Calculated properties

Fm-3m Rh(100) on Fd-3m C(100), fit 2
functional: r2SCAN+rVV10
minimum distance across the interface d_min: 2.00 Å
interface dipole: -0.157 eV

B2 NdZn(111) on a face-centered cubic rhodium(111) substrate
functional: r2SCAN+rVV10
separation work: 3.78 J/m^2
minimum distance across the interface d_min: 2.50 Å
ΔΦ (NdZn relative to Rh): -1.67 eV

orthorhombic calcium zirconate (001) on rhombohedral calcium hexafluoroplatinate (01-12)
functional: r2SCAN+rVV10 with HSE06 band edges
hole barrier from CaZrO3 into CaPtF6: 0.889 eV
electron barrier from CaPtF6 into CaZrO3: 1.88 eV

cubic sodium bromide (100) on hexagonal indium nitride (11-20)
functional: r2SCAN+rVV10 with HSE06 band edges
hole barrier from NaBr into InN: -1.92 eV
electron barrier from InN into NaBr: 2.73 eV

rutile-type iridium oxide (110) on an α-Co2Si(100) substrate
functional: r2SCAN+rVV10
separation work: 3.56 J/m^2
minimum distance across the interface d_min: 1.82 Å
ΔΦ (IrO2 relative to Co2Si): 2.02 eV

tin disulfide monolayer in contact with yttrium(0001)
functional: r2SCAN+rVV10 with HSE06 band edges
remark: the sheet didn't stay whole; this method failed a lab check: a barrier's change between two contacts, against spectra
electron barrier height: 1.39 eV
hole barrier height: 1.08 eV

B3 aluminum antimonide (110) on a tetragonal bismuth oxyiodide (001) substrate, coincidence cell 2
functional: r2SCAN+rVV10
separation work: 0.166 J/m^2
minimum distance across the interface d_min: 3.76 Å
interface dipole: 0.0189 eV

rhombohedral GST124(0001) on a cubic magnesium selenide (100) substrate
functional: r2SCAN+rVV10
separation work: 0.335 J/m^2
minimum distance across the interface d_min: 3.23 Å
interface dipole: -0.0182 eV

P-3m1 BaMg2As2(0001) on P63/mmc MoSe2(0001)
functional: r2SCAN+rVV10
separation work: 0.440 J/m^2
minimum distance across the interface d_min: 2.92 Å
interface dipole: -0.368 eV

cubic lanthanum nitride (100) on a rhombohedral cadmium cyanamide (01-12) substrate
functional: r2SCAN+rVV10
separation work: 0.748 J/m^2
minimum distance across the interface d_min: 2.33 Å
interface dipole: -0.818 eV

cubic cesium tellurium chloride (110) on a rhombohedral cadmium cyanamide (01-12) substrate
functional: r2SCAN+rVV10
separation work: 0.297 J/m^2
minimum distance across the interface d_min: 2.72 Å
interface dipole: -0.335 eV

F-43m GaP(110) on I4/mmm RbAgO(110)
functional: r2SCAN+rVV10 with HSE06 band edges
hole barrier from GaP into RbAgO: -0.0206 eV
electron barrier from RbAgO into GaP: -0.689 eV